{"formula": "reaction SiCH3* → CH3* + Si* on Si-terminated HfSi(210) (axes b < c < a)", "xc": "optB88-vdW//rev-vdW-DF2", "remark": "not checked against measurements", "energy of reaction with all species adsorbed separately [eV]": 0.23}
{"formula": "reaction Al(CH₃CH(CH₂)CH₃)Br* → AlBr* + CH₃CH(CH₂)CH₃* on Al-terminated D023-ZrAl₃(110)", "xc": "RPBE//rev-vdW-DF2", "remark": "this method puts whole depositions too far uphill", "energy of reaction with all species adsorbed separately [eV]": 0.30}